rearranged form of amorphous HfO2 with F, then modified (O replaced by 2 F: 1.7 per nm²), recoil ejection of HfF from the surface, HfF pushed outward along the surface normal as a whole, 1 Hf-O and 6 Hf-F bonds to the substrate, Hf 1.76 Å under the highest atom, 1.19 nm² surface cell, 0 K | RPBE on r2SCAN geometries (remark: not checked against measurements; a learned potential made the glass) | frozen-atom removal energy (to take neutral HfF far away with every atom frozen) 18.92 eV
clean Cu(110) + 16.7 Cl/nm², recoil ejection of Cl from the surface, PKA: Cl with 2 Cl–Cu bonds to the surface, depth from topmost atom: 2.61 Å, direction: outward normal, cell: 0.72 nm², temperature: 0 K | PBEsol on r2SCAN geometries (remark: the same calculation in r2SCAN missed its lab check on differences between elements' cohesive energies) | frozen-atom removal energy (to take neutral Cl far away with every atom frozen) 4.71 eV
initially bare β-Si3N4(10-10), then modified (2 N replaced by 3 O: 3.0 per nm²), recoil ejection of Si from the surface, kick along the outward normal to the Si atom, which has 1 Si-N and 3 Si-O bonds to the surface and lies 1.04 Å below the highest atom, 1.32 nm² cell at 0 K | RPBE on r2SCAN geometries (remark: not checked against measurements) | frozen-atom removal energy (to take neutral Si far away with every atom frozen) 16.70 eV
clean Al(111) + 29.0 F/nm², recoil ejection of Al from the surface, kick along the outward normal to the Al atom, which has 6 Al-F and 3 Al-Al bonds to the surface and lies 0.98 Å below the highest atom, 0.83 nm² cell at 0 K | r²SCAN (remark: this method missed its lab check on differences between elements' cohesive energies) | frozen-atom removal energy (to take neutral Al far away with every atom frozen) 17.63 eV